monoclinic Ir-Pt-Ni compound Ir₄PtNi (space group #6) by DFT-r2SCAN -> theoretical density 20.26 g/cm3, average nearest-neighbor distance 2.670 Å, cell length a 5.432 Å, unit cell dimension b 4.389 Å, lattice constant c 7.156 Å, angle between the a and c axes of the conventional cell 100.7 °
tetragonal Co₈Li₃ZnGe₄ (cobalt lithium zinc germanide) (space group #139) by MACE-MPA-0 (machine-learned potential) -> ΔHf -0.07 eV per atom
orthorhombic CS₂ (space group #64), under 0.5 GPa pressure by HSE06+D3 -> average volume per atom 26.7 Å³ per atom
hexagonal Nb-Zn-Bi compound Nb₆ZnBi₂ (space group #189) by DFT-PBEsol -> average volume per atom 19.1 Å³ per atom
Sc3Au2In (space group P4/mmm) by DFT-r2SCAN -> theoretical density 8.702 g/cm3, average nearest-neighbor distance 2.943 Å, cell length a 3.418 Å, lattice constant c 10.51 Å, mean distance between the gold site and the 8 closest atoms 2.933 Å
Mo2VS6 (space group C2/m) by MGGAC -> net magnetic moment μ 0.07 μB per atom
tetragonal Sc-Hf-Ru-In compound ScHfRuIn (space group #99) by PBEsol+DMFT -> largest paramagnetic-state d-shell local moment at long times 0.049 μ_B, largest instantaneous d-shell magnetic moment 1.470 μ_B, quasiparticle mass renormalization 1.035
orthorhombic TlVF₈ (thallium vanadium fluoride) (space group #38), ε_[001] = -1%, uniaxial by BEEF-vdW (remark: doubtful) -> direction-averaged hole mass mh (harmonic mean) 0.947 m_e